Simulation summary

rhombohedral TiCl2 in R3m, sheet, 2 layers
functional: r2SCAN+rVV10
hole mass (harmonic mean over directions): 0.600 m_e

monoclinic BaSr2Mg3O6 in C2
functional: DFT (PBEsol)
hole mass (harmonic mean over directions): 2.857 m_e
shear modulus (Hill average): 38.47 GPa
Young's modulus (Hill average): 100.8 GPa
highest zone-centre vibration of the computed cell: 639.4 cm⁻¹
energy of mixing from BaMgO2 and SrMgO2 in the P3121 structure: 2.998 meV/atom
Poisson's ratio (Hill average): 0.310

orthorhombic Cs3KRb2S6 in Imm2
functional: DFT (PBEsol)
hole mass (harmonic mean over directions): 2.579 m_e
shear modulus (Hill average): 4.50 GPa
Young's modulus (Hill average): 12.23 GPa
highest zone-centre vibration of the computed cell: 483.4 cm⁻¹
energy of mixing from CsRbS2 and CsKS2 in the Imm2 structure: -0.081 meV/atom
Poisson's ratio (Hill average): 0.359

orthorhombic GaAlSe3 in Cmc2_1
functional: TASK
hole mass (harmonic mean over directions): 1.205 m_e